Calculated properties

Compound & Space group & Case & Method & Remark & Result \\
\hline
tetragonal MnNiCu$_{2}$ & I$\bar{4}$m2 & - & HSE06 & - & lowest optical-branch frequency at the BZ center (negative for an imaginary mode) 165.3 cm-1 \\
rhombohedral Ni$_{3}$Ag$_{2}$AuIn$_{6}$ & R$\bar{3}$ & - & PET-OMat-S (machine-learned potential) & - & compression modulus 66 GPa \\
cubic VPt$_{3}$ & Pm$\bar{3}$m & +2% uniaxial strain along [111], other dimensions held & PET-OMat-S (machine-learned potential) & - & lowest optical-branch frequency at the BZ center (negative for an imaginary mode) 94.03 cm-1 \\
Cd2Zn4S2TeSe3 & C2 & on the lattice of Mg2Zn4S2TeSe3 & MN12-SX & - & calculated E$_{g}$^dir 1.943 eV \\
TiNb3Co4Ni2Al2 & Cm & - & r²SCAN & doubtful: the cell and its end members may not have kept one structure & ΔH$_{mix}$ relative to Ti$_{2}$Co$_{2}$NiAl (Cmmm) and Nb$_{2}$Co$_{2}$NiAl (Cmmm) 17.27 meV/atom \\
cubic Ir$_{2}$CuTa & Fm$\bar{3}$m & - & r²SCAN & - & density of states within about 0.2 eV of the Fermi energy 0.184 states/eV per atom; Fermi velocity averaged over the Fermi surface 4.392 10⁵ m/s \\
orthorhombic Ru$_{3}$Ir & Pmm2 & - & r²SCAN & - & cell volume per atom 13.7 Å^3/atom \\
rhombohedral ordered Ge$_{0.3}$Si$_{0.7}$ & R3m & - & r²SCAN & - & direction-averaged hole mass m$_{h}$ (harmonic mean) 0.188 m0 \\
antiperovskite K$_{3}$OI & - & - & PBEsol & without LO-TO splitting & top zone-centre optical mode 215 cm-1 \\
CdAl4As4Te & R3m & - & PET-OMat-S (machine-learned potential) & - & lowest optical-branch frequency at the BZ center (negative for an imaginary mode) 29.62 cm-1; directionally averaged lattice thermal conductivity κ$_{L}$ at room temperature 8.097 W/(m·K); lattice thermal conductivity perpendicular to the c axis at room temperature 10.86 W/(m·K); lattice thermal conductivity in the c direction at room temperature 2.581 W/(m·K); mean κ$_{lat}$ of the monoisotopic crystal at room temperature 8.125 W/(m·K) \\
trigonal ordered Mg$_{0.5}$Cd$_{0.25}$Hg$_{0.25}$Te & P3m1 & +2% biaxial strain in the (0001) plane, other dimensions held & DD-r2SCANH & - & calculated E$_{g}$^dir 1.245 eV \\
SnSi3CGe3 & P3m1 & - & HSE06 & - & Θ$_{D}$ (elastic) 465.8 K \\
tetragonal BaMn$_{2}$Sn$_{2}$ & I4/mmm & +2.25% shear strain between [100] and [001] & r²SCAN & - & magnetic moment per atom 0.00 μ_B/atom \\
trigonal BaWF$_{6}$ & P312 & - & PET-MAD-S 1.6 (machine-learned potential) & - & cell volume per atom 19.1 Å^3/atom \\
orthorhombic PdAgO$_{2}$ & Pmmm & +1% biaxial strain in the (001) plane & r²SCAN & - & cell volume per atom 13.8 Å^3/atom \\
Mn4CP & I422 & - & PBEsol+SOC & - & largest single-atom μ$_{orb}$ (magnitude) 0.015 μB \\